Simulation summary

Q: What does r2SCAN meta-GGA give for CoSi4 in I4/mmm?
A: The Δω = ω(compressed) − ω_0 of the highest Raman-active mode at 1% linear compression is 23.2 cm^-1.

Q: What does r2SCAN meta-GGA give for Pt₃Ge₂ in Cmcm?
A: The Δω = ω(compressed) − ω_0 of the highest Raman-active mode at 1% linear compression is 12.1 cm^-1.